Calculated properties

PBE0-D3(BJ) on r2SCAN+rVV10 geometries predicts that the reaction Si-O + H2S → Si-SH + H-O of one molecule with one Si-O bond in porous organosilicate glass (SiCOH) with a CH3:Si ratio of 2:3 (Si₂₇C₁₈O₄₅H₅₄ model) (one representative site, d(Si–O) = 1.63 Å, ∠Si–O–Si = 143°, attacked Si bound to 3 O + 1 C, leaving O to 2 Si) (remark: the same calculation in r2SCAN+rVV10 missed its lab check on reaction energies; the glass is a bond-switching model) has a reaction energy relative to the gas-phase molecule and the pristine glass (negative = exothermic) of 0.70 eV.

transition-state theory with Eckart tunneling on CCSD(T)//ωB97X-D3(BJ) predicts that the protonolysis reaction SiCl(CH₃)(OCH₃)₂(g) + CH₃OH(g) → SiCl(OCH₃)₃(g) + CH₄(g) (remark: the same calculation in ωB97M-V missed its lab check on rates) has a log10 of the high-pressure-limit rate constant (cm³ molecule⁻¹ s⁻¹) at 100 °C of -37.9, a log10 of the high-pressure-limit rate constant (cm³ molecule⁻¹ s⁻¹) at 200 °C of -33.2, a log10 of the high-pressure-limit rate constant (cm³ molecule⁻¹ s⁻¹) at 300 °C of -30.1 and a log10 of the high-pressure-limit rate constant (cm³ molecule⁻¹ s⁻¹) at 400 °C of -27.9.